Computed values

formula; space group; case; method; remark; result
the gas-phase protolysis Sn(CH3)3F + HF → Sn(CH3)2F2 + CH4; -; -; PBE0-D3(BJ)//ωB97X-D3(BJ); -; 298 K reaction enthalpy -84.9 kJ mol⁻¹
zinc-blende ZnS(110) with H2S at 1:1 to the top-layer Zn, one third of it dissociated into SH and H; -; etch step *Zn + *SH + HF(g) + H2O(g) → *Zn-F + H2O(g) + H2S(g) (HF turning SH into H2S, with H2O as the proton's relay), periodic surface cell, 1.22 nm² in area; rev-vdW-DF2//r²SCAN+rVV10; "not checked against measurements; the reference surface relaxed to a lower form"; "total binding energy of the two co-adsorbed molecules before reaction (negative if bound) -1.08 eV; reaction energy from the separated reactants to the separated products, at the best site found 0.15 eV"
TaN (tantalum(III) nitride); P-62m, hexagonal; interstitial Ge diffusion; RPBE on r²SCAN geometries; not checked against measurements; "activation energy for migration in the [001] direction 3.66 eV; upper bound on the 3D migration barrier 3.90 eV; ΔE (true interstitial − most stable form, on a host atom's site) 2.41 eV; migration barrier for purely interstitial diffusion, without occupying a host lattice site 1.49 eV"
hydroxylated w-ZnO(0001) with a bridging OH coverage of 5.6 nm⁻²; -; Si atom (bonded to 2 H and 2 Cl, and to O of the surface) of intact adsorbed SiH2Cl2, coverage 0.92 × 10¹⁴ cm⁻²; HSE06 ΔSCF on r²SCAN+rVV10 geometries; "its lab check passed, but had no case like this; the slab has an unscreened polarization field; the slab's own field lowers the top's lines by roughly 0.2 eV against the substrate's; at best metastable, as a reacted form is lower; a bond of the surface opens"; Si 2p3/2 BE (vs. E_vac of the adsorbate-free surface, one-point calibration to experiment) 105.41 eV
Ta4N5; I4/m; Ir migration by the interstitial mechanism; r²SCAN; not checked against measurements; "activation energy for migration in the [001] direction 4.26 eV; upper bound on the 3D migration barrier 4.44 eV; highest saddle-point energy along the Ir diffusion path relative to bulk Ir 8.72 eV"
AlH(CH3)Cl* → AlH(CH3)* + Cl* step on the (101) face of Al/Cu-terminated θ-CuAl2; -; -; rev-vdW-DF2; this method puts whole depositions too far uphill; ΔE_rxn (species adsorbed separately) 0.04 eV
Si2CN4 (silicon carbodiimide nitride); Aea2, orthorhombic; substitutional Be impurity at the C site; r²SCAN with HSE06 band edges; such peaks were too low in GaN; peak emission energy E_em for hole capture at charge -2 (if radiative) 2.26 eV
the second transition state in the aqueous cleavage of the Si-O bond of Si(CH3)2(OH)-OSiH3 (a cluster model of a low-k organosilicate) by F⁻ with NH4⁺; -; "3 further explicit waters, etchant at 1 mol/L, its parts already together, associative path; at this point: Si-O breaks"; ωB97M-V/SMD//B3LYP-D4; -; "Si-O WBO (bond to leaving group) 0.23; intrinsic atomic orbital partial charge on the central silicon atom 1.72 e; leaving O atom charge (IAO) -1.03 e"
SiFCH3* dissociation to SiCH3* and F* on NiSi(010) with mixed Ni/Si termination (indexed with b < a < c); -; -; harmonic transition-state theory on r²SCAN+rVV10//rev-vdW-DF2; the same calculation in rev-vdW-DF2 missed its lab check on barriers; "log10 k_fwd (s⁻¹) at 200 °C 9.3; log10 k_fwd (s⁻¹) at 300 °C 9.8; log10 k_fwd (s⁻¹) at 400 °C 10.2; log10 of the site-normalized backward rate constant in s⁻¹ at unit coverages, 300 °C 6.0"
Si(100)-(2×1):H (one H per dimer atom); -; reaction Si-H* + GaMe3 → Si-Me* + GaHMe2 (ligand's swap with surface hydrogen), simulation box cross-sectional area: 1.18 nm2; HSE06-D3(BJ)//r²SCAN+rVV10; not checked against measurements; "activation energy E_a measured from the adsorbed state 1.12 eV; ΔE‡ relative to separated reactants 0.57 eV; reverse activation barrier E_a,r with respect to the adsorbed products 1.23 eV; overall energy barrier including desorption (largest rise from any state to a subsequent one) 1.12 eV"
Ru(0001)-(2×2) with 0.25 ML of O in hcp sites; -; "surface Ru atom (bonded to 9 Ru, and to Si of the adsorbate; 1.2 Å below the adsorbate-free surface's top heavy atom) beside intact adsorbed SiH2, coverage 0.99 × 10¹⁴ cm⁻²"; r²SCAN ΔSCF on r²SCAN+rVV10 geometries; "its lab check passed, but had no case like this; a bond of the surface opens"; "Ru 3d5/2 core-level binding energy relative to E_F (calibrated against one experimental peak) 279.67 eV; XPS chemical shift of Ru 3d5/2 from the substrate component -0.32 eV; Ru 3d5/2 initial-state shift vs. the substrate line -0.36 eV; final-state relaxation term in BE(Ru 3d5/2) − BE(substrate Ru 3d5/2) 0.04 eV"
m-phase HfO2(001) on an amorphous SiO2 layer; -; "O atom (bonded to 3 Si at 1.73 to 1.89 Å; 5.3 Å from the defect's centre; 2.9 Å into the amorphous SiO2 from the interface) at an O vacancy (charge +2; 3.4 Å into the amorphous SiO2 from the interface) in a stack"; r²SCAN ΔSCF on HSE06 geometries; "atoms' shifts narrowly missed their lab check; one small model of the interface; atoms move off their sites"; O 1s CLS vs. the same atom with the defect absent 2.89 eV
α-quartz germanium oxide; P3121, trigonal; substitutional F impurity at the O site complexed with a substitutional Hf impurity at the Ge site, charge 0, spin 1/2, about C1 symmetry, nucleus: O with 2 Ge at 1.74 to 1.77 Å, 1.77 Å from the atom with the most spin, the lower in isotropic coupling's size of 2 such; HSE06; this charge is never the stable one; l = 1 component of the spin population in the atom's PAW sphere 0.049 electrons
(111) face of bare iridium; -; ordered monolayer of the phosphonic acid C11H25O4P (R-PO(OH)2 → RPO3H* + ½ H2, R = 11-hydroxyundecyl), Γ = 5.24 molecules nm⁻², 1/cell; rev-vdW-DF2; this kind of calculation missed its lab check; d_SAM (top uncoated-surface atom to top adsorbate atom, excl. H) 16.4 Å
reaction Al(C2H5)(Cp)* → Al(Cp)* + C2H5* on Al-terminated D023-ZrAl3(110); -; -; r²SCAN+rVV10//rev-vdW-DF2; "the same calculation in rev-vdW-DF2 missed its lab check; no saddle, as the path falls straight to the products; the top lies below the separated reactants or products"; E_a along the proposed path (from the adsorbed reactant) -0.01 eV
a-In-Ga-Zn-O (In:Ga:Zn = 1:1:2) containing an F_i defect; -; mean over 3 sites with 1 In + 2 Zn around the defect's anion, Fermi level at the conduction band minimum, against ½F2; HSE06; "a learned potential made the glass; not checked against measurements"; E_form, charge state -1 -3.44 eV